Calculations on diffusion of the Al vacancy along the Σ3 (111)[1-10] symmetric tilt grain boundary in CsCl-type RuAl with r2SCAN (remark: not checked against measurements; not relaxed in its magnetic state) yield a defect segregation energy, E_seg, from the RuAl bulk to the boundary (negative for attraction) of -1.11 eV.